N-incorporated SiO₂ on Si(001), N atom (bonded to 3 Si at 1.73 to 1.76 Å; 3.7 Å from the defect's centre; 0.3 Å into the amorphous SiO2 from the interface) at a regular Si-Si bond with added 2 F (charge 0; 1.3 Å into the Si from the interface) in a stack
functional: r2SCAN ΔSCF on HSE06 geometries
remark: atoms' shifts narrowly missed their lab check; one small model of the interface
depth of the N 1s core level below the Si valence band maximum, calibrated using one measured XPS peak: 397.51 eV

the gas-phase dissociation InMe(CF3) → InMe + CF3
functional: CCSD(T)//ωB97X-D3(BJ)
remark: not checked against measurements
bond dissociation energy at 0 K: 1.14 eV

hydrogen interstitial (H_i) in a-In-Ga-Zn-O with In:Ga:Zn = 3:1:1, 168-atom sample no. 7
functional: DFT (r2SCAN)
remark: a learned potential made the glass; not checked against measurements; the RPA puts such levels lower in energy
depth of the (+1/-1) level below the conduction band edge with each charge state at its most stable site and only the hydride counted at -1: -1.32 eV

RuTi (Pm3̄m, #221), Ti vacancy diffusion, self-diffusion, rich limits set by the pure elements or spontaneous vacancies, ignoring other compounds
functional: RPBE on r2SCAN geometries
remark: the same calculation in r2SCAN missed its lab check; diffusion in real samples may be far faster
activation energy of diffusion with equilibrium vacancies, Ru-rich: 4.35 eV
activation energy of diffusion with equilibrium vacancies, Ti-rich: 5.83 eV

aqueous half-reaction [Fe(C6H5N3)(H2O)5]³⁺ + e⁻ ⇌ [Fe(C6H5N3)(H2O)5]²⁺, ligand, in any protonation state: benzotriazole
functional: PBE0-D3(BJ)/SMD//B3LYP-D4 with 12 explicit outer waters
remark: the method's mean absolute error on like measurements is 0.19 V
standard reduction potential on the SHE scale: 0.95 V

the aqueous cleavage of the Si-Si bond of SiH(OH)-SiH2 in the ring SiH(OH)(SiH2)3 (a cluster model of amorphous silicon) by OH⁻, 3 further explicit waters, etchant at 1 mol/L, associative path
functional: ωB97M-V/C-PCM//B3LYP-D4
remark: this method missed its lab check
ΔG‡ at 25 °C (maximum rise in G from the reactants or any prior minimum): 45.9 kJ mol⁻¹
log10 of the Eyring rate constant per bond (s⁻¹) at 25 °C and 1 M etchant: 4.8

the reaction CH3NCH2* + O* → CH3NCH* + OH* on Cu(111)
functional: harmonic transition-state theory on r2SCAN+rVV10//rev-vdW-DF2
remark: the same calculation in rev-vdW-DF2 missed its lab check on barriers; a lower minimum lies just before the saddle
log₁₀(k1/s⁻¹), forward step, per site with θ = 1 for each adsorbed reactant, T = 200 °C: 5.9
log₁₀(k1/s⁻¹), forward step, per site with θ = 1 for each adsorbed reactant, T = 300 °C: 7.0
log₁₀(k1/s⁻¹), forward step, per site with θ = 1 for each adsorbed reactant, T = 400 °C: 7.8

a 5-atom Cu cluster on Ru(0001), lowest heaped or upright form
functional: r2SCAN+rVV10
d_min(Cu-Cu) in the cluster: 2.39 Å
distance to the nearest surface Ru atom: 2.48 Å
sum of the Bader charges of the cluster atoms: 0.14 e
net Hirshfeld spin moment of the cluster: 0.0 μ_B
cluster/support interaction energy with the isolated cluster kept at its adsorbed geometry (positive for attraction): 10.06 eV

α-quartz silicon(IV) oxide (P3₂21, #154), N-for-O substitution, charge 0, C1 symmetry
functional: DFT (r2SCAN)
interatomic distance d_N–Si from the defect N, averaged over 2 adjacent Si atoms: 1.704 Å
net μ_spin: 1 μ_B

zinc blende cadmium monosulfide (F4̄3m, #216), Al-for-Cd substitution
functional: hybrid DFT (HSE06)
remark: a further charge may be stable; this method missed its lab check
most positive thermodynamically stable charge state: 1 e
q_min (lowest stable charge state): 0.00 e

hydroxylated monoclinic HfO2(-111), with 2.3 terminal OH and 2.3 bridging OH per nm², surface Hf atom (bonded to 6 O, and to O of the adsorbate; 1.9 Å below the adsorbate-free surface's top heavy atom; one of 2 alike) beside intact adsorbed CoCp(CO)2, coverage 0.76 per nm²
functional: r2SCAN+rVV10
remark: a bond of the surface opens
shortest Hf-O bond distance: 2.02 Å
Hf-O bond length (max): 2.25 Å
Hf–O(ads) bond length: 2.43 Å

gas-phase dissociative ionization e⁻ + GeCl2(NEt2) → GeCl(NEt2) + Cl⁺ + 2 e⁻
functional: PBE0-D3(BJ)//ωB97X-D3(BJ)
remark: not checked against measurements
thermodynamic energy threshold E_thr at 0 K: 15.09 eV

indium zinc oxide (amorphous, 2 In per 1 Zn), O atom (bonded to 3 In and 1 Zn; 3.58 Å from the defect) at an O vacancy (charge +2; the missing O was bonded to 3 In; nearest metals In at 2.1 Å, In at 2.6 Å, In at 3.4 Å, In at 3.5 Å and In at 3.5 Å)
functional: HSE06 on r2SCAN geometries
remark: such values missed their lab check; a learned potential made the glass
nuclear quadrupole coupling constant C_Q of ¹⁷O: 5.15 MHz

first transition state in the aqueous cleavage of the Si-C bond of Si(OH)2-CH2 in the ring Si(OH)2CH2(SiH2CH2)2 (a cluster model of SiC or SiCO) by F⁻, 3 further explicit waters, etchant at 1 mol/L, associative path; at this point: Si-F forms
functional: ωB97M-V/SMD//B3LYP-D4
WBI of the Si–C bond to the leaving group: 0.79
charge of the central Si in Knizia's intrinsic atomic orbital scheme: 1.70 e
intrinsic atomic orbital (IAO) charge of the departing carbon: -1.11 e
WBI(Si–F, forming): 0.17

SiBCN glass (H atomic fraction 8%, model stoichiometry Si₂₈B₂₄N₅₄C₈H₁₀), one CO2 molecule
functional: transition-state theory on r2SCAN on r2SCAN+rVV10 geometries
remark: not checked against measurements; the glass is a bond-switching model; for the intact gas, which may also react with the glass; may be too low, as a cell with no path isn't counted; uncertain by an order of magnitude or more; a real film may be far more permeable; in some cells the gas reacts beyond the saddle
log10 of the permeation coefficient in mol/(m·s·Pa) (low-pressure limit, 200 °C, median of 3 cells): -27.9
log10 of the permeation coefficient in mol/(m·s·Pa) (low-pressure limit, 400 °C, median of 3 cells): -24.2

gas-phase dissociative ionization e⁻ + Fe(iPr-amd) → Fe + iPr-amd⁺ (rearranged) + 2 e⁻, iPr-amd: N,N'-diisopropylacetamidinato
functional: r2SCAN-D4//ωB97X-D3(BJ)
remark: not checked against measurements; a ground state's spin is unsure
thermodynamic energy threshold E_thr at 0 K: 8.79 eV

added Ni atom in a-SiO₂, charge +1, mean over cells
functional: DFT (r2SCAN)
remark: this method missed its lab check; a learned potential made the glass
energy barrier to migrate 10 Å from the most stable site: 0.82 eV

pristine AlN(101̄0), surface Al atom (bonded to 3 N, and to O of the adsorbate; 0.1 Å above the adsorbate-free surface's top heavy atom; one of 2 alike) beside reacted H2O2 (split into O2 (on Al) and 2 × H (on N)), coverage 1.08 per nm²
functional: PBEsol ΔSCF on r2SCAN+rVV10 geometries
remark: its lab check passed, but had no case like this; other products may be lower
Al 2p3/2 binding energy shift relative to the substrate peak: 0.24 eV

surface decomposition of SiH₂Br₂* to SiHBr₂* + H* on the Si termination of tetragonal-phase MoSi₂(112)
functional: harmonic transition-state theory on rev-vdW-DF2
remark: this method missed its lab check on barriers
base-10 logarithm of the forward reaction rate constant in s⁻¹ at 200 °C: 8.6
base-10 logarithm of the forward reaction rate constant in s⁻¹ at 300 °C: 9.2
base-10 logarithm of the forward reaction rate constant in s⁻¹ at 400 °C: 9.6
log10 of the reverse rate constant in s⁻¹ at 300 °C, per site at unit coverages: -1.0
log10 of the reactive sticking coefficient at 300 °C: -3.4

an extra Bi atom in amorphous TaN, relaxed from the largest voids, mean over sites
functional: DFT (r2SCAN)
remark: a learned potential made the glass
q_Bader(Bi) at the lowest-barrier saddle point: -0.26 e
Bader volume of Bi at the saddle point of the lowest-barrier hop: 25.0 Å3
magnetic moment of Bi at the saddle point of the jump with the lowest migration barrier: 0.0 μ_B
nearest-neighbour distance of Bi at the saddle point of the lowest-barrier hop: 2.55 Å

diamond cubic Si (Fd-3m), C on Si's site next to Pt on Si's site, charge -1, Cs but nearly C3v symmetry
functional: RPBE at r2SCAN's lattice
average C–Si bond length (3 bonds of the defect C, 64-site supercell, single k-point): 1.940 Å

polar orthorhombic HfO₂ (S.G. 29, Pca21), 3.12% O site vacancies, uncompensated, (111) film at -2% biaxial strain, Hf32O62 cell, single domain, axis 1 the long one and 3 along the polarization as counted from fluorite
functional: DFT (LDA)
remark: not checked against measurements
effective d33 of a film clamped by its substrate, along the film normal: -2.23 pm/V

the gas-phase dissociation GaMe2(NH3) → GaMe2 + NH3
functional: B2GP-PLYP-D3(BJ)//ωB97X-D3(BJ)
remark: not checked against measurements
bond dissociation energy at 0 K: 0.55 eV

solid C4H9F3Si (SMILES C[Si](C)(C)C(F)(F)F), molecular crystal, space group P21/m, 2 formula units per primitive cell
functional: PBE0-D4//rev-vdW-DF2
remark: the same calculation in rev-vdW-DF2 missed its lab check on differences between like compounds; melting and decomposition are ignored
base-10 logarithm of the vapor pressure in Pa at -100 °C: 0.8
base-10 logarithm of the vapor pressure in Pa at -50 °C: 3.8
base-10 logarithm of the vapor pressure in Pa at 0 °C: 5.7
base-10 logarithm of the vapor pressure in Pa at 25 °C: 6.4
sublimation point at 1 Torr: 192 K